* KMoF4 (Immm): DFT (r2SCAN) V/N 16 A^3/atom
* KLiS (P63/mmc): DFT (r2SCAN) net magnetic moment μ 0.0 μ_B/atom
* monoclinic CoFeF6 (P21/c, no. 14): r²SCAN+U fit to orders magnon bandwidth from energy mapping 77 meV, paramagnetic Curie temperature θ_p by total-energy mapping of magnetic orders -568 K, spin-wave velocity (total-energy mapping) 21.5 km s⁻¹, Néel temperature in the mean-field approximation from a fit to the energies of magnetic configurations 551 K
* Pb3Bi2Si3O12 (P21): DD-r²SCANH with spin-orbit coupling computed E_gap 4.7 eV
* cubic CaBi6Zr6F44 (F-43m, no. 216): PBE0 computed smallest direct band-gap energy E_g,dir 7.71 eV, computed band gap in the presence of spin-orbit coupling 6.65 eV, crystallographic density D_x 4.08 g/cm3, energy relative to the most stable decomposition products 34 meV atom⁻¹
* PdTlPb2 (Cmce): DFT (r2SCAN) crystallographic density D_x 11.75 g/cm3, energy relative to the most stable decomposition products 12 meV atom⁻¹, atomisation energy per atom 3.11 eV atom⁻¹, total DOS at the Fermi energy 0.46 per eV per atom
* hexagonal CeOF2 (P63/mmc, no. 194): DFT (r2SCAN) V/N 12 A^3/atom
* half-Heusler HfRhAs (F-43m, no. 216): DFT-PBE V/N 19 A^3/atom